Simulation summary

- (110)-oriented Si slab with one Si-H bond per top atom, to which 2.4 HF per nm² is then added, recoil ejection of SiF3 from the surface, surface-normal impulse toward the vacuum on all of SiF$_3$, linked to the slab by 1 Si–Si bond, its Si located 0.95 Å below the uppermost atom, 1.25 nm² cell at 0 K: DFT (r2SCAN) (remark: this method missed its lab check on differences between elements' cohesive energies) frozen-atom removal energy (to take neutral SiF3 far away with every atom frozen) 3.10 eV